First-principles data

Mg at the Σ3 (111)[1-10] symmetric tilt grain boundary in bcc Mo, 1.45 solute atoms per nm² | PBEsol (remark: the same calculation in r2SCAN missed its lab check) | E_seg at the most stable site (reference: most stable site in bulk Mo, negative = bound) -0.50 eV